Simulation summary

PBEsol predicts that Al₂AsInP₂ [I4̄m2] has a stiffness matrix element C13 of 57.68 GPa, a stiffness matrix element C33 of 108.2 GPa, a stiffness matrix element C44 of 50.51 GPa, a Poisson's ratio from the Hill-averaged bulk and shear moduli of 0.280, a Vickers hardness (empirical model) of 5.846 GPa and a polycrystalline longitudinal elastic wave velocity v_l of 5.845 km s⁻¹.

r²SCAN gives ordered Ta₀.₅Nb₀.₅C [P6̄m2] a stiffness matrix element C13 of 135.3 GPa, a stiffness matrix element C33 of 746.5 GPa, a stiffness matrix element C44 of 53.68 GPa, a ħω_p (directional average) of 5.292 eV, an unscreened plasma energy in the basal plane of 5.726 eV and an ω_p ∥ c of 4.295 eV.

PBEsol predicts that HfS₄Si [I4₁/amd] has a stiffness matrix element C13 of 63.89 GPa, a stiffness matrix element C33 of 242.3 GPa, a stiffness matrix element C44 of 50.21 GPa, a Poisson's ratio from the Hill-averaged bulk and shear moduli of 0.292, a polycrystalline longitudinal elastic wave velocity v_l of 5.866 km s⁻¹ and a S-wave velocity of the polycrystalline material of 3.181 km s⁻¹.

PBEsol predicts that BeCd₂SeTe₂ [I4̄m2] has a stiffness matrix element C13 of 42.47 GPa, a stiffness matrix element C33 of 73.95 GPa, a stiffness matrix element C44 of 26.66 GPa, a Poisson's ratio from the Hill-averaged bulk and shear moduli of 0.325, a polycrystalline longitudinal elastic wave velocity v_l of 3.704 km s⁻¹ and a S-wave velocity of the polycrystalline material of 1.886 km s⁻¹.